Compound; Symmetry; Case; Functional; Isotropic ¹³C hyperfine coupling constant [MHz]; Dipolar ¹³C hyperfine coupling constant T (A∥ = a_iso + 2T) [MHz]; Spin density integrated over the atom's Voronoi cell [electrons]
4H-SiC; -; complex of interstitial hydrogen and a substitutional vanadium impurity at the silicon site, 4H polytype, charge 0, spin 1, on the quasi-cubic site of Si, about Cs symmetry, nucleus: C with 3 Si at 1.84 Å and 1 V at 1.97 Å, 1.97 Å from the atom with the most spin, mean of 2 alike; PBEsol on HSE06 geometries; -8.86; 1.60; 0.013
C; Fd-3m; Si on C's site next to a vacancy of C, charge +1, spin 1/2, about C2h symmetry, nucleus: C with 3 C at 1.51 to 1.53 Å and 1 Si at 2.00 Å, 2.7 Å from the atom with the most spin, mean of 4 alike; PBEsol on HSE06 geometries; 13.9; 5.90; 0.050